When the bond scission of adsorbed NH2N that gives NH2* and N* on molybdenum (110) is calculated with harmonic transition-state theory on rev-vdW-DF2 (remark: this method missed its lab check on barriers), the log₁₀ of the forward rate constant k_f (s⁻¹) at 200 °C is 8.0, the log₁₀ of the forward rate constant k_f (s⁻¹) at 300 °C is 9.0, the log₁₀ of the forward rate constant k_f (s⁻¹) at 400 °C is 9.7 and the log10 of the backward rate constant in site⁻¹ s⁻¹ at 300 °C and unit coverages is -8.2.
When an O vacancy near the interface of monoclinic HfO2(001) on amorphous SiO2 (0.2 Å into the monoclinic HfO2 from interface 1, total charge 0, reaction: the O vacancy + H2 → 2 H on its cations) is calculated with HSE06 (remark: one path at one site in one model; not checked against measurements), the E_TS − E_IS is 0.82 eV, the reverse reaction barrier is 1.70 eV and the reaction energy (negative = exothermic) is -0.88 eV.